Computed values

Crystal	System	Functional	sum of net atomic Bader charges over the adsorbate [e]	ΔWF on adsorption [eV]	Upper end of the adsorbate's harmonic vibrational spectrum [cm⁻¹]
CH3OH adsorbed on Ru(0001) precovered with 1.9 (MeCp) per nm²	1.59 nm² cell	rev-vdW-DF2	-0.04	-0.23	3343